| Compound | Symmetry | Case | Method | Sharvin conductance per unit area through the (111) plane [×10¹⁵ S/m²] |
|---|---|---|---|---|
| Nb7B4C4 | No. 71 | r2SCAN-relaxed structure, a < b < c | LAK | 0.430 |